We ran HSE on a native O interstitial next to substitutional Ga on the Al site in alpha-Al2O3 (R-3c, #167) (charge -1, spin 1/2, about C1 symmetry, nucleus: O with 3 Al at 1.85 to 2.05 Å and 1 O at 1.86 Å, part of the defect, 1.86 Å from the atom with the most spin) (remark: this charge is never the stable one) and found that its ¹⁷O principal hyperfine coupling constant (smallest in magnitude) is 9.98 MHz, its ¹⁷O A-tensor eigenvalue of intermediate magnitude is 10.4 MHz, its ¹⁷O principal hyperfine coupling constant (largest in magnitude) is -227 MHz and its core-polarization contribution to the ¹⁷O isotropic hyperfine coupling constant is 66.7 MHz.
We ran HSE on interstitial H next to substitutional W on the Hf site in HfO4Zr (Pc, #7) (polar orthorhombic phase, Hf and Zr in alternate (001) planes, charge +1, spin 1, about C1 symmetry, nucleus: O with 1 H at 0.97 Å, 1 W at 2.13 Å, 1 Hf at 2.27 Å and 1 Zr at 2.36 Å, 2.13 Å from the atom with the most spin) and found that its ¹⁷O principal hyperfine coupling constant (smallest in magnitude) is 1.04 MHz, its ¹⁷O A-tensor eigenvalue of intermediate magnitude is 2.28 MHz, its ¹⁷O principal hyperfine coupling constant (largest in magnitude) is 5.38 MHz and its core-polarization contribution to the ¹⁷O isotropic hyperfine coupling constant is 0.27 MHz.